First-principles data

Task: estimate the transition-state theory on rev-vdW-DF2//r²SCAN+rVV10 (no better than guessing on published processes) result for the initial uptake of HfCl4 after the inhibitor 3-hexyne (100 Pa; a full layer wherever it stays) on clean Cu(111) vs. amorphous SiO2 with 4.1 OH/nm² (P_prec = 10 Pa) (remark: this method missed its lab check on sticking probabilities; first steps on ideal surfaces, not a film's selectivity; one patch of a glass that a learned potential made; the limits are for a further step that takes 1 s or no time; the slab has a lower form; this approach missed its lab check on selectivity; uptake on Cu(111) is rough).
Answer: lower bound on log10(r_uptake on Cu(111) / r_uptake on SiO2) at 150 °C -8.7, lower bound on log10(r_uptake on Cu(111) / r_uptake on SiO2) at 250 °C -13.2, lower bound on log10(r_uptake on Cu(111) / r_uptake on SiO2) at 350 °C -10.1, upper limit of the log10 uptake-rate ratio Cu(111)/SiO2 at 150 °C 0.1, upper limit of the log10 uptake-rate ratio Cu(111)/SiO2 at 250 °C -2.0 and upper limit of the log10 uptake-rate ratio Cu(111)/SiO2 at 350 °C 0.9